First-principles data

| crystal | case | method | out-of-plane kinetic energy of the copper atom at 13.95 fs [eV] | out-of-plane kinetic energy of the copper atom at 24.95 fs [eV] | out-of-plane kinetic energy of the copper atom at 38.15 fs [eV] | out-of-plane kinetic energy of the copper atom at 53.55 fs [eV] | out-of-plane kinetic energy of the copper atom at 71.15 fs [eV] | out-of-plane kinetic energy of the copper atom at 93.15 fs [eV] |
|---|---|---|---|---|---|---|---|---|
| clean Cu(111) surface after addition of 18.2 H/nm² | recoil ejection of Cu from the surface, single MD trajectory, 5.688 eV outward normal recoil of Cu (9 Cu-Cu, 3 Cu-H surface bonds, depth 0.85 Å below the top atom), cell area 0.66 nm², 0 K | r2SCAN molecular dynamics | 5.31 | 4.97 | 4.31 | 3.31 | 2.13 | 1.13 |